First-principles data

H at a symmetric tilt GB (Σ11, GB plane (332), rotation axis [11̄0]) in Mo (bcc), 1.07 solutes per nm² of boundary by DFT (r2SCAN) (remark: this method missed its lab check) => segregation energy at the most stable site, relative to the most stable site in bulk Mo (negative = bound) -0.83 eV